DFT results

CdAg2SnTe4 in I-42m (in the CuAg2SnTe4 lattice) was studied in DFT-HSE06, where its calculated direct gap E_g,dir equals 0.734 eV.
Li2Mg2TlGaO6 in C2 ((001) in-plane biaxial strain of +0.75%) was studied in DFT-HSE06, where its calculated direct gap E_g,dir equals 3.489 eV.
CsRbPbZn2S4 in Cm was studied in PET-OMAD-S (machine-learned potential), where its elastic Debye temperature θ_D equals 207.4 K.
Within DFT-r2SCAN, B3As2Sb in I-4m2 ((001) in-plane biaxial strain of +1%) is found to have a calculated E_gap of 0.93 eV.
Within LC-ωPBE, ordered Ge0.25Si0.75 in I-42d (uniaxial [100] strain of -1.5%) is found to have a calculated direct gap E_g,dir of 5.225 eV, an E_strained − E_unstrained of 2.048 meV/atom and a tension-positive uniaxial stress of -2.159 GPa.
Within r²SCAN+D3(BJ), ZrTiS6 in Pm (+1.8% shear strain between [010] and [001]) is found to have an average nearest-neighbour interatomic distance of 2.289 angstrom, a shortest Zr–neighbor distance in the first coordination shell of 2.569 angstrom and a longest Zr–X distance (X = first-shell neighbor) of 2.708 angstrom.
CaZn3W4O16 in P2 was studied in DFT (LDA), where its conduction-band effective mass equals 1.90 m_e.
YZn2Ge2 in P-3m1 was studied in vdW-DF2, where its volume per atom equals 22.6 Å³/atom.
Within r²SCAN+D3(BJ), ordered In0.25Ga0.75Se0.875S0.125 in P3m1 is found to have a volume per atom of 25.4 Å³/atom.
ordered SrLuCuSe1.5S1.5 in Cm was studied in DFT-r2SCAN, where its conduction-band effective mass equals 0.57 m_e.
In2GeF4 in I4/mmm was studied in DFT (LDA), where its conduction-band effective mass equals 0.31 m_e.
Within DFT-PBEsol, ZnAgCu in I4mm is found to have a bulk modulus B_0 of 130 GPa.